When an isolated Ni atom on a single WSe2 layer (without surface reaction) is calculated with DFT (PBEsol) (remark: the same calculation in r2SCAN+rVV10 missed its lab check), the −E_ads, relative to the free atom (positive for stable adsorption) is 3.39 eV.
When a pair of neutral C and Hf atoms in vacuum (lowest electronic state obtained, classical binary collision, repulsive part of the potential only, energy in the centre-of-mass frame) is calculated with scalar-relativistic MP2 (remark: not checked against measurements; less sure, as one determinant describes the pair poorly), the momentum-transfer cross section at 100 eV is 2.54 Å², the momentum-transfer cross section at 300 eV is 1.55 Å², the momentum-transfer cross section at 1000 eV is 0.772 Å² and the momentum-transfer cross section at 3000 eV is 0.362 Å².
We ran r2SCAN meta-GGA on a Zn atom (bonded to 4 O; 3.08 Å from the defect) at an O vacancy holding two H (charge 0; as two H on metals; the missing O was bonded to 3 In; nearest metals In at 2.0 Å, In at 2.2 Å, In at 2.3 Å, Ga at 3.0 Å and Zn at 3.1 Å) in In-Ga-Zn oxide (amorphous, 4:2:3 metal atomic ratio) (remark: not checked against measurements; a learned potential made the glass; with the core hole its sign may differ) and found that its initial-state Zn 1s core-level binding energy shift relative to the Zn average in the defect-free film is -0.05 eV and its change in the atom's initial-state Zn 1s binding energy on introducing the defect is 0.14 eV.
We ran r2SCAN-D4//PBE0-D3(BJ) on the gas-phase reaction GaMe2(iPr) → GaHMe2 + propene (remark: the same calculation in ωB97M-V missed its lab check) and found that its Δ‡H at 298 K (one step) is 127.5 kJ mol⁻¹.
We ran optB88-vdW//r2SCAN+rVV10 on the reaction O-H* + Ru(EtCp)2 → O-Ru(EtCp)* + EtCpH (Ru(EtCp)2 = bis(ethylcyclopentadienyl)ruthenium) at a full inhibitor layer of (dimethylamino)trimethylsilane (bound by SiMe3(NMe2) + H* → SiC3H9* + C2H7N; 3.4 per nm²) on amorphous InGaZnO4 with 6.9 OH per nm² (1.16 nm² cell) (remark: not checked against measurements; from a constrained structure, not a true saddle; one patch of a glass that a learned potential made; the slab has a lower form) and found that its TS energy relative to separated reactants is 4.17 eV and its change in transition-state energy on inhibition, inhibited minus uninhibited, most favourable site on each surface is 3.85 eV.
We ran r2SCAN+rVV10 on the band of the Zn-O stretch of OH bonded to Zn (mixed with the torsion of OH bonded to Zn; 4 modes per cell) on hydroxylated wz-ZnO(10-10) (surface densities in nm⁻²: terminal OH 3.0, bridging OH 3.0, H2O 3.0) (cell covering 1.3 square nanometres) and found that its average length of the stretching bonds is 1.931 Å, its longitudinal interatomic force constant (Cartesian IFC) of the bond is 8.4 eV/Å² and its participation of the named motion in the band is 65 %.
We ran r2SCAN+rVV10 on an O atom (bonded to C, and to 2 W of the surface) of intact adsorbed MeCHO on bare W(110) (coverage 0.88 per nm²) and found that its O-C bond distance is 1.45 Å, its distance from O to the nearest surface W atom is 2.06 Å, its d_max(O–W_surf) is 2.21 Å and its height relative to the topmost heavy atom of the surface before adsorption is 1.6 Å.
When the intermediate in the aqueous cleavage of the Si-B bond of SiH2(OH)-BH3⁻ (a cluster model of boron-doped silicon) by HF (3 further explicit waters, etchant at 1 mol/L, direct path with no adduct; at this point: with the bond whole) is calculated with B3LYP-D4/C-PCM, the d(Si–B) for the bond to the leaving group is 2.246 Å.
We ran r2SCAN+rVV10 on polar orthorhombic (Pca21) Hf0.5Zr0.5O2 with Ce on 6.25% of the cation sites ((001) film at -2% biaxial strain, one quasi-random Hf15Zr15Ce2O64 cell, single domain, axis 1 the long one and 3 along the polarization as counted from fluorite) and found that its clamped-ion term e33^(0) is 0.68 C m⁻², its internal-relaxation part of the piezoelectric stress coefficient e33 is -1.68 C m⁻² and its clamped-ion elastic constant C33 is 448 GPa.
When the reaction Si-CH3 + HCl → Si-Cl + CH4 of one molecule with one Si-CH3 bond in organosilicate glass (SiCOH) with one methyl group to three Si (modelled as Si30C10O55H30) (at one 1.84 Å bond picked for a low product, with the attacked Si bonded to 3 O and 1 C, and the leaving C to 3 H and 1 Si at angles of 111°, 111° and 111° to the bond) is calculated with r2SCAN+rVV10 (remark: barely checked against measurements; the glass is a bond-switching model; probably about 0.2 eV too low, to judge by coupled cluster on molecules), the energy of the transition state with respect to the separated reactants (free molecule and glass) is 1.79 eV and the barrier height from the molecule's lowest-energy configuration adjacent to the bond is 2.19 eV.
We ran r2SCAN + Landauer transport on the (102)[010] symmetric tilt grain boundary in C11b WSi2 (remark: this method missed its lab check on pure metals' clean boundaries; a lower structure may exist; sensitive to the cell, as the crystal has few channels; may not be converged) and found that its area-specific resistance is 9.64 fΩ m², its mean electron reflection probability is 59.9 % and its ballistic Landauer conductance per unit area is 0.06216 ×10¹⁵ S/m².
When the reaction O-H* + Hf(OiPr)4 → O-Hf(OiPr)3* + iPrOH (Hf(OiPr)4 = tetraisopropoxohafnium) on amorphous SiO2 film surface with an areal OH density of 4.1/nm² (A = 1.45 nm², P = 10 Pa) is calculated with transition-state theory on ωB97M-V//r2SCAN+rVV10 (remark: not checked against measurements; one patch of a glass that a learned potential made; the slab has a lower form), the Arrhenius activation energy for product desorption into the gas phase at 250 °C is 0.85 eV and the 250 °C desorption rate constant of the gaseous product, as log10(k/s⁻¹) is 9.4.